{"compound": "Ca2 H6 Os1", "space_group": "Fm-3m, #225", "method": "DFT (PBE)", "lowest ω_opt(Γ) (< 0 if imaginary) [1/cm]": 163.6}
{"compound": "L12 Co3Pt", "system": "P = 15 GPa", "method": "DFT (PBEsol)", "lowest ω_opt(Γ) (< 0 if imaginary) [1/cm]": 142.7}
{"compound": "Ir11 Ni1", "space_group": "P-6m2, #187", "system": "P = 6 GPa", "method": "DFT (PBE)", "lowest ω_opt(Γ) (< 0 if imaginary) [1/cm]": 25.35}
{"compound": "cubic diamond (C)", "system": "ε_biax = +3% in the (110) plane", "method": "PET-OMat-S+D3(BJ) (machine-learned potential)", "lowest ω_opt(Γ) (< 0 if imaginary) [1/cm]": 1159}
{"compound": "Ag1 Pt2 Zn1", "space_group": "P4/mmm, #123", "method": "r2SCAN meta-GGA", "lowest ω_opt(Γ) (< 0 if imaginary) [1/cm]": 69.06}
{"compound": "O6 Pb1 Sn2 Sr1", "space_group": "Amm2, #38", "method": "MACE-MPA-0 (machine-learned potential)", "lowest ω_opt(Γ) (< 0 if imaginary) [1/cm]": 56.75}
{"compound": "Bi1 Ga1 Ge1 Se4", "space_group": "I-4m2, #119", "method": "PET-MAD-S 1.6 (machine-learned potential)", "lowest ω_opt(Γ) (< 0 if imaginary) [1/cm]": -136.2}
{"compound": "Ti2RuNiSi2", "space_group": "R-3m", "method": "PET-OMat-S (machine-learned potential)", "lowest ω_opt(Γ) (< 0 if imaginary) [1/cm]": 136.7}
{"compound": "Li2 S4 Sn1 Sr1", "space_group": "I-42m, #121", "system": "under uniaxial strain of +2.4% in the [100] direction", "method": "r2SCAN meta-GGA", "lowest ω_opt(Γ) (< 0 if imaginary) [1/cm]": 95.87, "mean electronic dielectric constant ε∞": 4.646, "orientationally averaged refractive index in the long-wavelength limit": 2.155}
{"compound": "rhombohedral Bi2Se3", "space_group": "R-3m", "method": "PBE+D3(BJ)", "lowest ω_opt(Γ) (< 0 if imaginary) [1/cm]": 43.55}
{"compound": "Ge7C", "space_group": "Pmn21", "method": "PET-OMAD-S (machine-learned potential)", "lowest ω_opt(Γ) (< 0 if imaginary) [1/cm]": 41.74}
{"compound": "beta-Pd3Mg", "space_group": "Pm-3m", "method": "MACE-MPA-0 (machine-learned potential)", "lowest ω_opt(Γ) (< 0 if imaginary) [1/cm]": 113.8}
{"compound": "SnGeSi14", "space_group": "P-42m", "method": "PET-OMAD-S (machine-learned potential)", "lowest ω_opt(Γ) (< 0 if imaginary) [1/cm]": 75.72}
{"compound": "Cu3 Rh1", "space_group": "Cmmm, #65", "method": "PET-OMAD-S (machine-learned potential)", "lowest ω_opt(Γ) (< 0 if imaginary) [1/cm]": 89.01}
{"compound": "tetragonal PdF2", "method": "PET-OMat-S (machine-learned potential)", "lowest ω_opt(Γ) (< 0 if imaginary) [1/cm]": 94.46}
{"compound": "B2 N1 P1", "space_group": "P-6m2, #187", "method": "rVV10", "lowest ω_opt(Γ) (< 0 if imaginary) [1/cm]": -176.5}
{"compound": "Ir1 Ni1 Si2 V2", "space_group": "R3m, #160", "method": "PET-OMat-S (machine-learned potential)", "lowest ω_opt(Γ) (< 0 if imaginary) [1/cm]": 64.29}
{"compound": "Ge1 N4 Sn2", "space_group": "I-42d, #122", "system": "P = 16 GPa", "method": "r2SCAN+rVV10", "lowest ω_opt(Γ) (< 0 if imaginary) [1/cm]": 89.99}
{"compound": "CuAu-ordered CuInSe2", "system": "ε_biax = +2% in the (001) plane", "method": "DFT (PBEsol)", "lowest ω_opt(Γ) (< 0 if imaginary) [1/cm]": 50.98}
{"compound": "Ge1 Si1 Ti2", "space_group": "C2/m, #12", "system": "under biaxial strain of +2% in the (001) plane, other dimensions fixed", "method": "PET-MAD-S 1.6 (machine-learned potential)", "lowest ω_opt(Γ) (< 0 if imaginary) [1/cm]": 37.39}
{"compound": "Ge3 Se3 Sn1 Te1", "space_group": "Pm, #6", "method": "rev-vdW-DF2", "lowest ω_opt(Γ) (< 0 if imaginary) [1/cm]": 20.75}
{"compound": "Mo5 Ta1", "space_group": "P2/m, #10", "method": "PET-OMAD-S (machine-learned potential)", "lowest ω_opt(Γ) (< 0 if imaginary) [1/cm]": 114.1}
{"compound": "In1 N2 Sc1", "space_group": "R-3m, #166", "system": "ε_biax = -0.75% in the (0001) plane", "method": "PET-OMat-S+D3(BJ) (machine-learned potential)", "lowest ω_opt(Γ) (< 0 if imaginary) [1/cm]": 145.2}
{"compound": "Bi4 Se1 Te2", "space_group": "R-3m, #166", "system": "ε = +1.6% along [1-100], all other strain components zero", "method": "PBE+D3(BJ)", "lowest ω_opt(Γ) (< 0 if imaginary) [1/cm]": 27.45}
{"compound": "Sn3Si3C2", "space_group": "P3m1", "method": "PET-OMAD-S (machine-learned potential)", "lowest ω_opt(Γ) (< 0 if imaginary) [1/cm]": -308.7}
{"compound": "Au1 S1 Sb1 Se1", "space_group": "R3m, #160", "method": "PBE+D3", "lowest ω_opt(Γ) (< 0 if imaginary) [1/cm]": 34.29}
{"compound": "Cl8 Cu1 Li6", "space_group": "Fm-3m, #225", "method": "MACE-MPA-0 (machine-learned potential)", "lowest ω_opt(Γ) (< 0 if imaginary) [1/cm]": 61.94}
{"compound": "Al2 N1 P1", "space_group": "R3m, #160", "method": "rVV10", "lowest ω_opt(Γ) (< 0 if imaginary) [1/cm]": 153.9}
{"compound": "Co2 O1 S1", "space_group": "P-6m2, #187", "method": "r2SCAN meta-GGA", "lowest ω_opt(Γ) (< 0 if imaginary) [1/cm]": 144.2}
{"compound": "MnFePtAl", "space_group": "F-43m", "method": "MACE-MPA-0 (machine-learned potential)", "lowest ω_opt(Γ) (< 0 if imaginary) [1/cm]": 164.4}
{"compound": "Co1 Mn1 Ni6", "space_group": "C2/m, #12", "method": "MACE-MPA-0 (machine-learned potential)", "lowest ω_opt(Γ) (< 0 if imaginary) [1/cm]": 132.0}
{"compound": "Be3 Hg1 S4", "space_group": "P3m1, #156", "method": "SevenNet-0 (machine-learned potential)", "lowest ω_opt(Γ) (< 0 if imaginary) [1/cm]": 40.83}